{"compound": "one CO molecule on free-standing monolayer h-BN with a triangular nine-atom hole (six B and three N) whose 9 rim atoms each carry one H", "system": "in its physisorption well on the way in", "method": "r2SCAN+rVV10", "minimum distance between O of the molecule and H of the sheet [Å]": 2.81, "minimum distance between C of the molecule and B of the sheet [Å]": 3.61, "O-C bond length in the molecule [Å]": 1.135, "largest shift in position of a sheet atom [Å]": 0.06, "net spin magnetic moment μ_s [μ_B]": 0.00}